Simulation summary

With HSE06, we obtain for K$_2$NaH$_2$IO$_6$·4H$_2$O (P$\bar{1}$) a theoretical VBM–CBM gap of 4.70 eV.
With HSE06, we obtain for SiTeS (C2/m) a theoretical VBM–CBM gap of 2.15 eV.
Calculations on Dy$_3$Ni$_6$Al$_2$ (Im$\bar{3}$m) with r²SCAN (remark: 4f levels left out) yield a theoretical VBM–CBM gap of 0.00 eV.
With r²SCAN+U, we obtain for Co$_3$(AsO$_4$)$_2$ (P2$_1$/c) a theoretical VBM–CBM gap of 2.73 eV.